We ran DFT (r2SCAN) on Ni14PtAu (space group Amm2) and found that its unsigned on-site spin magnetic moment (Pt, w/ SOC) is 0.29 μB and its spin contribution to the total magnetic moment with SOC is 10.96 μB per formula unit. We ran hybrid DFT (HSE06) on ZrIn2Cl5F (space group I4mm) and found that its calculated min. direct gap is 3.56 eV and its calculated Eg^SOC is 3.38 eV. We ran DFT (r2SCAN) on Co9MnTi2 (space group R3m) and found that its saturation magnetization is 1.22 T and its electron spin polarisation at εF is -29 %. When CaCoZn11 (space group C2/m) is calculated with DFT (r2SCAN), the ⟨V_Bader⟩(Ca) is 13.4 Å3, the ⟨V_Bader⟩(Co) is 13.9 Å3 and the ⟨V_Bader⟩(Zn) is 15.2 Å3.